AlP3(11-20) surface in R-3m, no. 166, slab thickness = 10.6 Å
functional: HSE12
electron affinity: 4.93 eV

Al3AsSb2(100) surface in I-4m2, no. 119, slab thickness = 10.6 Å
functional: HISS
electron affinity: 4.26 eV

Mg2C3(100) surface in Pnnm, no. 58, slab thickness = 10.5 Å
functional: r2SCAN
electron affinity: 3.27 eV

Fr4HfTe4(110) surface in I-42m, no. 121, slab thickness = 10.9 Å
functional: PBEsol
electron affinity: 2.03 eV

BaAgBi(11-20) surface in P-6m2, no. 187, slab thickness = 4.9 Å
functional: r2SCAN
electron affinity: 2.73 eV

BaZn2Sb2(11-20) surface in P-3m1, no. 164, slab thickness = 6.8 Å
functional: PBEsol
electron affinity: 3.04 eV

ordered ZnSe0.5Te0.5(010) surface in Cm, no. 8, slab thickness = 10.4 Å
functional: r2SCAN
electron affinity: 3.43 eV

PuI3 in Cmcm, no. 63, nanosheet, layer number N = 1
functional: LDA+U+SOC
electron affinity: 4.77 eV

AcPtI, neutral V_Pt in a sheet, simulation box of 24 atoms
functional: GAM
electron affinity: 4.12 eV

AgTlO2(11-20) surface in R-3m, no. 166, slab thickness = 3.4 Å
functional: PBEsol
electron affinity: 4.98 eV

ordered In0.4Ga0.4Al0.2N(100) surface in C2, no. 5, slab thickness = 3.7 Å
functional: r2SCAN
electron affinity: 3.85 eV

BeCd3S2Te2 in R3m, (11-20) surface, 6.3 Å film
functional: r2SCAN
electron affinity: 3.77 eV